Simulation summary

- orthorhombic perovskite bismuth indate in No. 33, biaxially strained by +2.25% in the (100) plane: DFT (r2SCAN) theoretical minimum direct energy gap 3.584 eV
- CdAsP in No. 5, in the CdSbP lattice: DFT (LDA) theoretical energy gap 0.32 eV
- ordered Cd$_{0.25}$Hg$_{0.75}$S$_{0.5}$Te$_{0.25}$Se$_{0.25}$ in No. 44, ordering with Imm2 symmetry, 50% of pairs unlike: DFT (r2SCAN) V/N 29.1 Å³/atom
- TiCo$_5$ intermetallic in No. 216, biaxially strained by +1.5% in the (001) plane: DFT (r2SCAN) (remark: doubtful) V/N 12.0 Å³/atom
- Ta$_5$W$_2$ intermetallic in No. 12, biaxially strained by -0.5% in the (001) plane: DFT (r2SCAN) V/N 17.3 Å³/atom
- CoPt4Ni3Si4 in Pm, +1.5% biaxial strain in the (001) plane: SevenNet-0 (machine-learned potential) V/N 13.1 Å³/atom
- Ti$_9$Hg$_3$CN$_2$ in No. 164: hybrid DFT (HSE06) DOS within ~0.4 eV of E$_F$ 0.565 states/eV per atom
- Nb5WMn4 in P4/mmm: PET-OMat-S (machine-learned potential) elastic stiffness constant C$_{44}$ 59.92 GPa, Poisson's ratio (Voigt–Reuss–Hill average) 0.334, longitudinal wave velocity of the polycrystalline aggregate 5.747 km/s, polycrystalline transverse sound velocity 2.866 km/s, elastic Debye temperature θ$_D$ 387.5 K